Computed values

r²SCAN+rVV10 run on triclinic NaLiAs₂S₄ (P1, triclinic) finished: theoretical density = 3.02 g/cm3, energy above the convex hull of competing phases = 6 meV/atom, cohesive energy (E_coh) = 3.36 eV/atom
Boltzmann equation in the hybrid HSE06 run on trigonal YGaTeO₆ (P-31c, trigonal), temperature: 300 finished: average lattice thermal conductivity at room temperature from the Boltzmann transport equation (HSE06) = 10.66 W/(m K), lowest principal lattice thermal conductivity (LTC) at room temperature from an HSE06 phonon BTE calculation = 8.77 W/(m K), max/min LTC anisotropy at room temperature (DFT-HSE06 + BTE) = 1.32, HSE06-BTE average phonon linewidth normalized by frequency at room temperature = 1.24 %, off-diagonal share of the lattice thermal conductivity at room temperature in an HSE06 BTE calculation = 3.35 %
r²SCAN run on tetragonal YbNi₄P₂ (ytterbium nickel phosphide) (P4₂/mnm, tetragonal), (221) face, spin-paired calculation finished: surface energy γ = 1.64 J m⁻²
r²SCAN run on tetragonal VWNi₆ intermetallic (P4/mmm, tetragonal) finished: degree of current spin polarization (negative when minority-spin dominated) = 4 %, min. plasma freq. over all directions = 3.08 eV, highest Drude plasma frequency along any direction = 4.60 eV, product of bulk resistivity and electron mean free path = 11.4 10⁻¹⁶ Ω m², best-axis resistivity scaling figure of merit ρ0 × λ = 9.3 10⁻¹⁶ Ω m², worst-axis ρλ product = 21.0 10⁻¹⁶ Ω m²